Calculated properties

Within GGA-PBE, TaW(100) surface [Cmmm] (t_film = 11.2 Å) is found to have a density of states N(E) averaged over approximately EF ± 0.2 eV of 1.087 states/eV per atom.
Ti2SnGeO8 [P-1] was studied in GGA-PBEsol, where its polycrystalline transverse sound velocity equals 4.454 km s⁻¹ and its Debye temperature from elastic constants equals 673.4 K.
Within SevenNet-l3i5 (machine-learned potential), neutral Mo on the Se site (site 2 of 4) in W3MoSe8 [P-6m2] (supercell size: 36 atoms, reference: pure elements) (remark: doubtful: it includes the strain energy of another functional's geometry) is found to have a defect formation enthalpy ΔHf of 3.73 eV.
Within MACE-MPA-0 (machine-learned potential), the (010) surface of W3MoSi8 [Cmmm] (7.8 Å film) is found to have a surface energy σ of 2.30 J m⁻².
Within GGA-PBE, monoclinic CoGe is found to have a separation of the closest pair of atoms of 2.379 Å.
Within GGA-PBEsol, the (111) surface of antifluorite Mg2Sn [Fm-3m] (15.6 Å film) is found to have a VBM depth below vacuum of 3.38 eV.
Within MACE-MPA-0 (machine-learned potential), Ga2CO [R3m] is found to have a ΔHf of -0.53 eV atom⁻¹.
MnFeNi6 [P4/mmm] was studied in LDA (VWN), where its density of states N(E) averaged over approximately EF ± 0.4 eV equals 0.938 states/eV per atom, its spin polarisation in the vicinity of the Fermi level equals -13.17 % and its maximum atom-resolved spin moment equals 3.011 μ_B.
A film, in (001) orientation, of ScSb (thickness ≈ 12 Å, Lu substituted for the outermost Sc) was studied in GGA-PBEsol, where its density of states N(E) averaged over approximately EF ± 0.2 eV equals 0.183 states/eV per atom.
Within GGA-PBE, BAlSb2(11-20) surface [R3m] (t_film = 8.1 Å) is found to have a VBM depth below vacuum of 4.73 eV.
Within GGA-PBEsol, a Sr atom occupying a K lattice site (4-fold site) in K3TaO8 [I-42m] (1 out of 6) is found to have a total spin moment per cell of 1 μ_B and a maximum atom-resolved spin moment of 0.104 μ_B.
An Al atom occupying a Ga lattice site (next to 3 As and 1 P) in In2Ga4PAs5 [Pmm2] (1 out of 8) was studied in GGA-PBEsol, where its energy of substitution equals -0.28 eV.
Within GGA-PBE, the (10-10) surface of Hf2ZrCN2 [P-3m1] (11.3 Å film) is found to have a surface energy σ of 2.69 J m⁻².
A 2D sheet of Bi5SbSeTe8 [Cm] (1-layer-thick film) was studied in rev-vdW-DF2, where its EA equals 4.39 eV.
Within GGA-PBEsol, Cd substituting for As in Ba3LaAs2 [C2/m] (1 in 10) is found to have an energy of substitution of 2.79 eV.
3C-SiC(110) surface (9.2 Å slab, dangling bonds saturated with H) was studied in optB88-vdW, where its E_surf with the bulk solid and H2 molecules as reference states equals 0.013 J m⁻².
Within r²SCAN, LaSiGeTaO8 [I-4m2] (remark: doubtful: it includes the strain energy of another functional's geometry) is found to have a ΔHf of -2.80 eV atom⁻¹.
In substituting for Ge (site 2 of 2) in GeSi2 [P3m1] (1 in 8) was studied in GGA-PBE, where its cell parameter a equals 3.944 Å, its cell parameter along the c axis equals 9.718 Å, its average bond length at the dopant site (4 nearest neighbors) equals 2.550 Å and its relative change in volume per atom equals 2.003 %.
Within r²SCAN, the (010) surface of Ta2NbN3 [Imm2] (13.5 Å film) is found to have a density of states N(E) averaged over approximately EF ± 0.2 eV of 0.308 states/eV per atom.
Within SevenNet-0 (machine-learned potential), the neutral Sc self-interstitial in Y2Sc3N5 [C2/m] (supercell size: 30 atoms, reference: pure elements) is found to have a defect formation enthalpy ΔHf of 3.84 eV.
TaWO4(010) surface [Cmmm] (t_film = 3.6 Å) was studied in GGA-PBEsol (remark: doubtful: it includes the strain energy of another functional's geometry), where its surface energy σ equals 1.46 J m⁻².
Within GGA-PBEsol, InGaAl3As5(100) surface [Imm2] (t_film = 4.1 Å) is found to have a VBM depth below vacuum of 5.22 eV.
Neutral Ga on the S site in a sheet of GaS (supercell of 36 atoms) was studied in GGA-PBE, where its maximum atom-resolved spin moment equals 0.127 μ_B.
Within DFT-LDA, a Ga atom occupying an In lattice site in Ni3InBi [P-6m2] (1 out of 6) is found to have a density of states N(E) averaged over approximately EF ± 0.4 eV of 0.718 states/eV per atom.